{"compound": "Zn₂HfSnO₆", "space_group": "R3", "system": "under biaxial strain of -1.6% in the (10-10) plane", "method": "HSE06@PBE", "theoretical band gap [eV]": 4.4}
{"compound": "ferberite (FeWO4)", "space_group": "P2/c", "system": "-1% uniaxial strain along [001]", "method": "GGA-PBEsol", "theoretical band gap [eV]": 0.0}
{"compound": "cubic potassium niobium oxide", "system": "under biaxial strain of +2% in the (001) plane", "method": "HSE", "theoretical band gap [eV]": 2.6}
{"compound": "Pb₂Hg₂Se₃Te", "space_group": "Pm", "method": "r²SCAN", "theoretical band gap [eV]": 0.8}